First-principles data

Cd2CuP2O8 (P-1), (001) surface, 13.0 Å film by r2SCAN -> surface energy γ 0.5 J/m^2